Computed values

r2SCAN run on vanadium trialuminide (VAl3) in I4/mmm, D022 structure, shear on the (001) plane in the [110] direction, remaining stresses relaxed to zero (remark: run without spin, though a magnetic state lies lower at the highest stress) finished: distance between the V-Al neighbours that the load stretches most (at 0% shear strain) = 2.782 Å, distance between the V-Al neighbours that the load stretches most (at 1.4% shear strain) = 2.798 Å, distance between the V-Al neighbours that the load stretches most (at 3.5% shear strain) = 2.823 Å, distance between the V-Al neighbours that the load stretches most (at 7% shear strain) = 2.868 Å, distance between the V-Al neighbours that the load stretches most (at 10.5% shear strain) = 2.918 Å, distance between the V-Al neighbours that the load stretches most (at 14% shear strain) = 2.970 Å